Crystal, Space group, System, Method, Mass per unit volume [g/cm³], Atomisation energy per atom [eV per atom], Density of states at the Fermi level [per eV per atom]
Th2SnN2Br, "P4/nmm, tetragonal", without spin polarization, r2SCAN, 8.42, 6.14, 0.168